At the PBEsol level, interstitial iron in zinc-blende aluminum arsenide (F-43m, cubic) (charge q = 0, 2S = 2) shows a radial distance R of the 4 nearest Al atoms from Fe of 2.51 Å, a Fe–Al bond-stretching force constant (4 nearest Al neighbours) of 2.4 eV/Å², a radial distance R of the 6 nearest As atoms from Fe of 2.82 Å and a Fe–As bond-stretching force constant (6 nearest As neighbours) of 0.5 eV/Å².
According to PBEsol, niobium segregated at the Mo(110)∥Ru(0001) coincidence interface (area per solute 1.05 nm², surface cell ratio 15:16, relative rotation 24.7°, residual Ru strain 3% / 0.9%) (remark: the same calculation in r2SCAN missed its lab check; an idealized interface, with no sites tried inside the Ru) has a change in ideal work of separation per segregant atom, Rice-Wang thermodynamic model, segregant on the Mo fracture surface (negative if embrittling) of -0.07 eV.